Simulation summary

formula & space group & method & result \\
\hline
Ag$_2$LiO$_4$V & No. 82 & r2SCAN shifted to the HSE06 gap & refractive index at 589 nm (across c) 2.22; refractive index at 589 nm (along c) 2.15 \\
Cr$_3$CuO$_8$ & No. 12 & r2SCAN+U & electrons per atom (filled shells, Cu 3d) 9.6; band centre from the valence band top (filled shells, Cu 3d) -1.85 eV; electrons per atom (filled shells, Cr 3d) 3.9; band centre from the valence band top (filled shells, Cr 3d) -4.85 eV; electrons per atom (filled shells, O 2p) 4.7; band centre from the valence band top (filled shells, O 2p) -4.49 eV \\